First-principles data

Crystal	Space group	Case	Functional	Remark	Result	expt.
MgFe2O4	Imma	-	r²SCAN+U	-	largest atomic moment 3.94 μB; magnetisation 0.00 T; lead of parallel spins over the best other order -211 meV per magnetic atom	MgFe2O4 (spinel, Fd-3m): ordered moment = 2.48 μB (for Fe, Fe3+ on octahedral B site, 14 mol% Mg on A sites, neutron diffraction), saturation magnetisation = 0.138 T (298 K)
Y4C	P-3m1, #164	-	DFT (r2SCAN)	-	formation energy -0.17 eV per atom	-
GaAuMg (30-32) surface	P-62m, #189	-	r²SCAN+rVV10	-	work function 4.01 eV	-
TlNaS3	Cmc2_1, #36	-	r²SCAN+rVV10, without spin-orbit coupling, at 300 K	-	density-of-states mass of the electrons 1.65 mₑ; density-of-states mass of the holes 2.33 mₑ	-
TaHf4N4 (310) surface	I4/m, #87	-	DFT (PBEsol)	-	surface energy 1.92 J/m²	-
NiIn7V8O32	C2/m	-	DFT (r2SCAN)	-	calculated band gap 0.37 eV	-
In2Zn5S8	I-4m2, #119	In-on-Zn antisite defect (In_Zn)	the study of a defect (r²SCAN, against HSE06's band edges, with one trapped carrier's self-interaction removed)	-	defect's formation energy in mid-gap, under the growth that favours it -0.21 eV	-
Ga2Li2GeS6	Fdd2, #43	-	DFT (r2SCAN)	-	volume 21.8 Å³ per atom	-
trigonal trimagnesium diarsenide	-	nonmagnetic calculation	r²SCAN+rVV10	-	formation energy -0.76 eV per atom	Mg3As2 (phase not stated): formation enthalpy = -440 kJ/mol (298 K, Knudsen effusion mass spectrometry)
CuPt2Zr	Pmmn, #59	-	DFT (r2SCAN)	-	volume 15.7 Å³ per atom	-
Ga2V4N	I4_1/amd, #141	-	r²SCAN+rVV10	-	volume 12.6 Å³ per atom	-
Pu3Sb4	I-43d	-	r²SCAN+rVV10	-	net magnetic moment 0.00 μB per atom	-
Ga3In28ScO48 (111) surface	P-1, #2	-	DFT (r2SCAN)	-	surface energy 1.03 J/m²	-
BaErAuTe3	Cmcm	interstitial H	the study of a defect (r²SCAN+rVV10, against HSE06's band edges)	-	formation energy of interstitial H⁺ at the valence-band top 1.39 eV; defect's formation energy in mid-gap, under the growth that favours it 1.77 eV	-
In3Te2Se	I4/mmm, #139	-	r²SCAN+rVV10	-	energy of the cheapest swap of two unlike atoms 1.20 eV	-
La9InTe14	P1	-	r²SCAN+rVV10	-	bulk modulus 43 GPa	-
Sr16Si7O32N (001) surface	P1, #1	-	DFT (r2SCAN)	perhaps lowered by a distortion	surface energy 0.96 J/m²	-
Cu2Mg28AlO32As	Cmmm, #65	nonmagnetic calculation	r²SCANh	-	volume 9.4 Å³ per atom	-
Fe5Co4	I4/mmm	(110) surface	RPBE	-	adsorption energy of O by RPBE -0.56 eV	-
Sr3Ga2O6	I4/mmm	-	a fit to the RPA's screening (on r²SCAN's bands)	-	inverse range of the screening 1.43 Å⁻¹	-
CsIrO4	I41/a	-	DFT (r2SCAN)	-	volume 21.5 Å³ per atom	-
GaGeSe3	P-31m, #162	-	DFT (r2SCAN)	-	electronic permittivity by r2SCAN 9.20	-
AlZn2AgTe4	I-42m, #121	-	derived from HSE06, and from the study of doping limits (r²SCAN+rVV10, against HSE06's band edges)	-	span between the two doping limits 0.83 eV	-
TaRu2Pt	P4/mmm	(110) surface	DFT (r2SCAN)	-	work function 4.39 eV	-